First-principles data

r²SCAN+rVV10 gives a free-standing (101) film of 6 cation layers cut from tetragonal (P42/nmc) ZrO2 (indexed on a 3.6 × 3.6 × 5.2 Å cell, bare, doped with 1 Hf for Zr per 45 Å² cell, dopants in the outermost cation layer) (remark: not checked against measurements) a solution energy (taking up monoclinic HfO2 and giving off monoclinic ZrO2) of 0.185 eV per Hf and a change on doping in the vacuum-level step (face near the dopants minus far face) of 0.05 eV. PBEsol gives the band of the antisymmetric C-H stretch of CH3 bonded to N (the higher in wavenumber of 2 such; 3 modes per cell) at the reacting site after the step O-H* + Hf(NMe2)4 → O-Hf(NMe2)3* + HNMe2 on β-Si3N4(0001) functionalized with OH at 6.0/nm² and NH at 6.0/nm² (1.5 nm² cell) (remark: not checked against measurements; the product may have lower forms) an infrared intensity (per cell, field normal to the surface) of 0.7 km/mol. HSE06 predicts that a Pd substitutional on Al (Pd_Al) in InAl3P4 (space group #215) (an ordered alloy) has a distance from the Pd atom to its nearest neighbour, P (charge -2) of 2.38 Å and a displacement of the Pd atom from the lattice site (charge -2) of 0.01 Å. rev-vdW-DF2//r²SCAN+rVV10 predicts that 2.0 HBr nm⁻² on initially bare Si(111) with the (2×2) adatom–rest-atom reconstruction (1.53 nm² cell) (remark: a rebuilt layer, which a real surface needn't reach; r2SCAN+rVV10 missed its lab check on level shifts) has a shift of the vacuum level from the unmodified surface (against the potential deep in the slab) of 0.26 eV. RPBE predicts that intergranular diffusion of Cl along the Σ5 (001) twist grain boundary of fcc Rh (remark: the same calculation in r2SCAN missed its lab check; may depend on the cell's width) has an activation energy in the easiest direction minus the bulk's of -0.97 eV and an activation energy in the easiest direction minus the bulk's, plus the segregation energy of -2.34 eV. HSE06 ΔSCF on HSE06+D3(BJ) geometries predicts that a W atom (bonded to 5 S at 2.37 to 2.40 Å; 2.4 Å from the defect's centre; 3.0 Å into the monolayer WS2 from the other interface) at an S vacancy (charge 0; 1.5 Å into the monolayer WS2 from the interface) in a stack of monolayer WS2 capped with amorphous HfO2 (remark: atoms' shifts narrowly missed their lab check; one small model of the interface) has a core-level W 4f binding-energy shift (relative to the mean line inside the monolayer WS2 without the defect) of -0.06 eV. r2SCAN predicts that a Be–H defect pair (Be_Ga–H_i) in CuAu-I ordered InGaAs2 (space group #115) (In and Ga in alternate (001) planes (the real alloy is mostly random), charge 0, Cs symmetry, local vibrational mode: the 2nd highest of 6) (remark: the cell may be too small) has a harmonic wavenumber of 524 cm-1, a harmonic wavenumber (64-site cell, one k-point) of 532 cm-1 and a harmonic wavenumber (D in place of the defect's H) of 522 cm-1. r²SCAN+rVV10 gives a surface Ga atom (bonded to 3 O, and to C of the adsorbate; 0.1 Å above the adsorbate-free surface's top heavy atom) beside reacted AlMe2Cl (split into CH3AlCl (on Ga and O) and CH3 (on Ga)) on clean β-Ga2O3(010) surface (coverage 0.73 per nm²) (remark: the surface is metastable, as it has a lower form; other products may be lower) a shortest bond length Ga-O of 1.87 Å, a longest bond length Ga-O of 1.95 Å and a bond length Ga-C (to the adsorbate) of 1.94 Å.